First-principles data

Q: What does HISS give for Ni₆GeSi₂ (space group No. 189) (remark: doubtful: it relaxed to a cell whose proportions differ from the given one's by over 8%)?
A: The average volume per atom is 11.0 A^3/atom.